Computed values

Compound & Space group & Case & Functional & Remark & E$_{vac}$ − E$_F$ [eV] & measured \\
\hline
trigonal Si$_2$CGe(11-20) surface & P3m1 & slab thickness = 10.4 Å & PW91 & - & 4.35 & - \\
orthorhombic niobium molybdenum selenide (NbMoSe$_4$) & Pmmn & 2D slab, 4 monolayers & DFT-r2SCAN & - & 5.69 & - \\
trigonal Ir-Cu-Co-Al compound Ir$_3$CuCo$_2$Al$_6$(10-10) surface & P-3m1 & slab thickness = 3.6 Å & DFT-PBE & - & 4.38 & - \\
orthorhombic titanium niobium oxide (TiNbO$_4$) & Cmmm & (100) facet, slab thickness = 9.9 Å & DFT-r2SCAN & - & 4.69 & - \\
monoclinic ordered Ta$_{0.5}$Nb$_{0.5}$C(010) surface & C2/m & slab thickness = 6.3 Å & DFT-r2SCAN & - & 4.06 & - \\
tetragonal Ni-Cu compound NiCu$_2$(001) surface & I4/mmm & slab thickness = 15.8 Å & PW91 & - & 4.48 & - \\
TaVH & Cm & (010) surface, 8.1 Å film & DFT-PBEsol & - & 3.79 & - \\
PtCu2Al2 & - & (001) film, about 13 Å thick ({110} on the underlying tetragonal axes) & DFT-r2SCAN & - & 3.79 & - \\
TiNbN2 & I41/amd & (001) surface, 6.4 Å film & DFT-PBEsol & doubtful & 2.89 & - \\
orthorhombic molybdenum hemicarbide(010) surface & - & slab thickness = 9.1 Å & DFT-PBEsol & - & 3.89 & Mo2C (phase not stated): work function = 4.74 eV \\
tetragonal thorium copper silicide (ThCu$_2$Si$_2$) & I4/mmm & (100) facet, slab thickness = 6.1 Å & DFT-PBEsol & - & 4.29 & - \\
cubic Li-Ru-Ga compound LiRuGa$_2$(110) surface & Fm-3m & slab thickness = 8.6 Å & optB88-vdW & - & 4.47 & - \\
SnHgS2 & R3m & sheet, 1 layer & rev-vdW-DF2 & doubtful & 5.89 & - \\
TaS2 & - & neutral S vacancy in a sheet, under +4% of biaxial strain in its plane, 36-atom cell & DFT-PBEsol & - & 5.77 & - \\
orthorhombic NiGe & Pnma & (010) surface, 5.1 Å film & DFT (LDA) & - & 4.80 & - \\
rhombohedral ScSbSe$_2$Te & R3m & 2D slab, 3 monolayers & PBE+D3(BJ) & doubtful & 5.98 & - \\